Computed values

According to PBE+D3(BJ), SnPbO2 (space group P4mm) (-1.5% biaxial strain in the (001) plane) has a strain energy of 4.091 meV atom⁻¹ and a mean in-plane stress σ∥ (positive = tensile) of -2.250 GPa.
At the MACE-MPA-0 (machine-learned potential) level, CrCo2NiB4 (space group Pm, no. 6) shows a ΔHf of -0.31 eV/atom.
According to GLLB-SC, SrI2 (space group Fm-3m, no. 225) (-1.5% equibiaxial strain in (001)) (remark: doubtful) has a CBM effective mass of 0.51 mₑ.
According to r2SCAN, SrPbZr2O6 (space group P4/mmm, no. 123) has a ΔHf of -3.15 eV/atom.
According to MACE-MPA-0+D3(BJ) (machine-learned potential), Hf2SnSiO8 (space group I-4m2, no. 119) (remark: without LO-TO splitting) has a highest Γ-point phonon frequency of 934 1/cm.
At the GFN1-xTB (tight binding) level, AlB5As6 (space group P-62m) (remark: doubtful: it relaxed to a cell whose proportions differ from the given one's by over 8%; without LO-TO splitting) shows a highest Γ-point phonon frequency of 899 1/cm.
According to RPBE, SiSn (space group C2/c, no. 15) has a calculated band gap Eg of 0.26 eV.
According to WC, La2ScIn9 (space group P-3m1) (+3% biaxial strain in the (0001) plane) has a DOS within ~0.4 eV of EF of 0.507 states/eV per atom.
At the r2SCAN level, CsGeI3 (space group R3m, no. 160) shows a harmonic mean of the directional hole effective masses of 0.203 mₑ.
At the RPBE level, BaAl2TiO6 (space group I-42m) shows a harmonic mean of the directional hole effective masses of 1.368 mₑ.
At the EAM (force field) level, hcp Ag (uniaxial [0001] strain of -1%) shows a wavenumber of the lowest-lying optical phonon at the Brillouin zone centre (negative if imaginary) of 67.51 1/cm.
At the EAM (force field) level, Ta2W (space group Fmmm, no. 69) (uniaxial [100] strain of +1.5%) shows a volume of 17.2 Å3/atom.
According to PET-OMAD-S (machine-learned potential), Pt3Hg (space group Pm-3m, no. 221) (remark: without LO-TO splitting) has a highest Γ-point phonon frequency of 174 1/cm.
According to PBEsol, Ti3Ni3Al2 (space group Pm, no. 6) (+2% [001] uniaxial strain, lateral dimensions fixed) has a nearest-neighbor distance averaged over all atoms of 2.503 Å, a min. Ti–1NN distance of 2.484 Å and a maximum distance from Ti to its first-shell neighbors of 3.131 Å.
At the PET-OMAD-S (machine-learned potential) level, Pb2CGe (space group P-4m2) (remark: without LO-TO splitting) shows a highest Γ-point phonon frequency of 419 1/cm.
According to SCAN, InScNAs (space group P3m1, no. 156) (remark: doubtful: it includes the strain energy of another functional's geometry) has a ΔHf of -0.75 eV/atom.
At the PET-OMAD-S (machine-learned potential) level, YScInN3 (space group Cmcm) shows a bulk modulus B0 of 167 GPa.
According to PBEsol, BaGa2H2 (space group P-3m1) (remark: doubtful) has a direction-averaged Drude plasma frequency of 1.546 eV, a ħω_p,ab of 1.626 eV, an intraband plasma frequency ωp (E ∥ c) of 1.371 eV, a ρ × λ (directional average) of 121.3 10⁻¹⁶ Ω m², an ab-plane ρ × λ of 111.7 10⁻¹⁶ Ω m² and a bulk resistivity × MFP, c direction of 146.9 10⁻¹⁶ Ω m².
At the GFN1-xTB (tight binding) level, zinc-blende GaAs (-3% biaxial (001) strain at constant perpendicular cell length) shows a strain energy of 17.81 meV atom⁻¹ and a mean in-plane stress σ∥ (positive = tensile) of -4.329 GPa.
At the HSE06@PBE level, ilmenite CdSnO3 (space group R-3, no. 148) (+2.4% [0001] uniaxial strain, lateral dimensions fixed) shows a calculated minimum vertical band gap of 2.634 eV. As measured, unstrained CdSnO3 (ilmenite, R-3) has a band gap of 3.07 eV.
According to PBEsol, WMoN2 (space group C2/m, no. 12) (uniaxial [010] strain of +1.6%) has a volume of 10.0 Å3/atom.
At the GFN1-xTB (tight binding) level, SnSi5C6 (space group P3m1, no. 156) (uniaxial [0001] strain of -3%) shows a volume of 11.4 Å3/atom.
At the PBEsol level, AuCu3Sn4 (space group C2/m) (-1.5% biaxial strain in the (001) plane) shows an a of 12.31 Å, a b-axis lattice constant of 4.131 Å, a c lattice constant of 7.258 Å, a density of 9.418 g/cm³, a nearest-neighbor distance averaged over all atoms of 2.570 Å and a min. Sn–1NN distance of 2.626 Å.
At the PW91 level, NbSi3C2Ge2 (space group P3m1, no. 156) shows a DOS within ~0.4 eV of EF of 0.383 states/eV per atom.